We ran r²SCAN on substitutional beryllium on the gallium site next to substitutional beryllium on the gallium site in gallium nitride GaN (charge -1, Cs symmetry, local vibrational mode: the 8th highest of 9, in a phonon gap) (remark: its lab check passed, but had no case like this) and found that its ω_harm is 451 cm⁻¹ and its mode wavenumber in the harmonic approximation (one N 1.72 Å from the defect's Be labelled as ¹⁵N rather than ¹⁴N) is 446 cm⁻¹.

We ran r2SCAN+rVV10 on the band of the antisymmetric Mo-Cl stretch of Cl bonded to Mo (the lower in wavenumber of 2 such; one mode per cell) at the reacting site before the step O-MoCl4* + AlMe3 → O-MoMeCl3* + AlMe2Cl (earlier: MoCl5 binds at O-H and loses Cl as HCl) on α-cristobalite SiO2(101) with 4.9 single silanols per nm² (1.6 nm² cell) (remark: such values missed their lab check in r2SCAN+rVV10; less sure, as it couples to atoms that were held) and found that its harmonic vibrational wavenumber ν̃ is 376 cm⁻¹.

We ran r2SCAN+rVV10 on the band of the in-plane vibration of H bonded to three Ru (the lower in wavenumber of 2 such; one mode per cell) at the reacting site after the step C5H5* → C5H4* + H* (earlier: Cp is adsorbed alone) on bare Ru(0001) (1.0 nm² cell) (remark: such values missed their lab check in r2SCAN+rVV10; the product may have lower forms) and found that its harmonic vibrational wavenumber ν̃ is 730 cm⁻¹ and its harmonic frequency with H replaced by D is 516 cm⁻¹.

When the band of the bend of SiH bonded to three Si (4 modes per cell) at the reacting site after the step SiHCl3(g) → SiHCl2* + Cl* (at two neighbouring top atoms (bare Si and bare Si)) on otherwise H-saturated Si(111) surface (1.2 nm² supercell) is calculated with r2SCAN+rVV10 (remark: the product may have lower forms), the intensity-weighted mean harmonic frequency is 626 cm⁻¹ and the harmonic frequency with H replaced by D is 466 cm⁻¹.